* intermetallic FePt4 (#87), (121) slab: r²SCAN surface formation energy 1.64 J/m2
* intermetallic Y2ReAl3 (#166), (21-31) slab: r2SCAN+rVV10 surface formation energy 1.69 J/m2
* Pd8Ge2As (#12), (20-1) slab: r²SCAN surface formation energy 1.38 J/m2
* layered LiTiO2 (R-3m), (0001) surface: r²SCAN surface formation energy 1.05 J/m2
* potassium strontium tantalum oxide KSrTa2O6 (#123), (101) slab: r2SCAN+rVV10 surface formation energy 1.52 J/m2
* uranium vanadium carbide UVC2 (#62), (212) slab: r²SCAN surface formation energy 2.72 J/m2
* strontium niobium oxide Sr5Nb4O15 (#164), (10-13) slab: r2SCAN+rVV10 surface formation energy 1.24 J/m2
* zirconium titanium oxide Zr5Ti7O24 (#7), (10-1) slab: r²SCAN surface formation energy 1.20 J/m2